First-principles data

With PBEsol, we obtain for Pd2Ni2Zn3 in R-3m a density of states N(E) averaged over approximately EF ± 0.2 eV of 0.509 states/eV per atom.
Calculations on Al1 Au4 Y5 in P4/mmm with WC yield a density of states N(E) averaged over approximately EF ± 0.2 eV of 0.594 states/eV per atom.
With r2SCAN+D3(BJ)-ATM, we obtain for the (001) facet of Nb8 Ta1 Ti2 in C2/m (12.3 Å thick) a density of states N(E) averaged over approximately EF ± 0.2 eV of 1.391 states/eV per atom.
Calculations on the (110) surface of PuIn in P4/mmm (8.8 Å film) with LDA yield a density of states N(E) averaged over approximately EF ± 0.2 eV of 3.391 states/eV per atom, a spin polarization P close to the Fermi level of 76.24 % and a largest atomic spin magnetic moment of 5.052 Bohr magnetons.